trigonal TlMn$_{2}$Br$_{6}$ (space group P$\bar{3}$1m) / r²SCAN+U+rVV10 / average volume of thallium atoms by Bader partitioning 26.6 Å^3 / average volume of manganese atoms by Bader partitioning 12.2 Å^3 / average volume of bromine atoms by Bader partitioning 35.7 Å^3